Calculated properties

PbRuTeO6 [P312] (+2% biaxial strain in the (0001) plane) was studied in r2SCAN, where its volume equals 14.5 Å³ per atom.